r2SCAN predicts that ZrTi₃Ta₄Ge₄ in Amm2, #38 has a mean distance from Zr to its 5 nearest neighbours of 2.735 Å.